DFT results

RuI3 (R-3); PBEsol+DMFT; largest lasting moment of a d shell in the paramagnet: 0.571 μB; largest instantaneous moment of a d shell: 1.468 μB; mass enhancement of the quasiparticles: 1.585